Computed values

With DFT (PBE), we obtain for Cs2 Cu1 S4 V1 (Fddd, no. 70) (compare: mixture) a volume in PBE of 30.76 Å³ per atom and a formation energy in PBE of -1.082 eV per atom.
With HSE06 hybrid DFT, we obtain for CsSrThF7 (Amm2) a computed least direct gap of 7.73 eV, a density of 4.55 g/cm³ and an energy above competing phases of 53 meV/atom.
With the free ion's multiplets, we obtain for Sb2 Sm1 Zn1 (P4/nmm, no. 129) a free f ion's effective moment at 300 K of 1.6 μB.
Calculations on Ra2AcBiO6 (R-3) with r2SCANh yield an energy of formation of -2.49 eV per atom.